Computed values

We ran PBEsol on CdHg5Te6 (space group P31m) and found that its G_Hill is 13.58 GPa, its VRH Young's modulus is 36.73 GPa, its frequency of the highest optical mode at Γ in the computed cell is 147.4 cm-1, its alloy formation enthalpy from the P63mc parent compounds CdTe and HgTe is 2.058 meV/atom, its ν_H is 0.352 and its aggregate compressional wave velocity V_P is 2.809 km/s.